bare Ru(0001) versus amorphous SiO2 with 4.1 OH per nm², initial uptake of RuO4 after the inhibitor 1,2,4-triazole (100 Pa; a full layer wherever it stays), precursor at 10 Pa by transition-state theory on r²SCAN+rVV10 (no better than guessing on published processes) (remark: this method missed its lab check on sticking probabilities; first steps on ideal surfaces, not a film's selectivity; one patch of a glass that a learned potential made; the limits are for a further step that takes 1 s or no time; the slab has a lower form; this approach missed its lab check on selectivity; uptake on Ru(0001) may be too high) → log10 uptake-rate ratio, Ru(0001) over SiO₂, at 150 °C (lower bound) 11.3, log10 uptake-rate ratio, Ru(0001) over SiO₂, at 250 °C (lower bound) 10.0, log10 uptake-rate ratio, Ru(0001) over SiO₂, at 350 °C (lower bound) 9.1, upper bound on log10 of the uptake-rate ratio, Ru(0001) to SiO₂, at 150 °C 23.4, upper bound on log10 of the uptake-rate ratio, Ru(0001) to SiO₂, at 250 °C 22.0, upper bound on log10 of the uptake-rate ratio, Ru(0001) to SiO₂, at 350 °C 21.1